## CoNiSi6Ti in I4mm
r2SCAN+rVV10 results
D(E) averaged from about 0.2 eV below to about 0.2 eV above EF: 0.313 states/eV per atom

## SnCuO2 in P4mm, sheet, 3 layers
DFT (LDA) results
remark: doubtful
D(E) averaged from about 0.2 eV below to about 0.2 eV above EF: 0.356 states/eV per atom

## As in Cmce, sheet, 4 layers
rSCAN results
D(E) averaged from about 0.2 eV below to about 0.2 eV above EF: 0.056 states/eV per atom

## AuCd3 in Pm-3m, (111) surface plane, 7.4 Å thin film
DFT-PBEsol results
remark: doubtful
D(E) averaged from about 0.2 eV below to about 0.2 eV above EF: 0.310 states/eV per atom

## EuTe in Fm-3m, (001) surface, 9.6 Å film
DFT-PBEsol results
remark: doubtful
D(E) averaged from about 0.2 eV below to about 0.2 eV above EF: 0.703 states/eV per atom
spin polarization around the Fermi energy: 90.69 %

## Rh2SnV in I4/mmm, (100) surface plane, 4.0 Å thin film
DFT-r2SCAN results
D(E) averaged from about 0.2 eV below to about 0.2 eV above EF: 0.798 states/eV per atom
spin polarization around the Fermi energy: 23.41 %
maximum local spin moment: 0.845 Bohr magnetons

## cobalt aluminide (CoAl), slab cut parallel to the (110) plane, ≈8 Å thick, Al → Ti substitution at the outermost Al sites
DFT-PBEsol results
D(E) averaged from about 0.2 eV below to about 0.2 eV above EF: 0.921 states/eV per atom

## Fe2InSb in P21, (100) surface plane, 10.0 Å thin film
DFT-PBE results
D(E) averaged from about 0.2 eV below to about 0.2 eV above EF: 0.738 states/eV per atom
spin polarization around the Fermi energy: -35.43 %
maximum local spin moment: 2.363 Bohr magnetons

## NbCrGe in P-62m, (10-10) surface, 5.8 Å film
DFT-PBEsol results
remark: doubtful
D(E) averaged from about 0.2 eV below to about 0.2 eV above EF: 0.963 states/eV per atom

## CaPd2Si2 in I4/mmm, (100) surface plane, 8.3 Å thin film
DFT (LDA) results
remark: doubtful
D(E) averaged from about 0.2 eV below to about 0.2 eV above EF: 0.593 states/eV per atom

## Al2Ga in I4/mmm, (001) surface plane, 11.7 Å thin film
DFT-PBE results
remark: doubtful
D(E) averaged from about 0.2 eV below to about 0.2 eV above EF: 0.391 states/eV per atom

## titanium nitride (TiN), (110) surface plane, 10.5 Å thin film
WC results
D(E) averaged from about 0.2 eV below to about 0.2 eV above EF: 0.454 states/eV per atom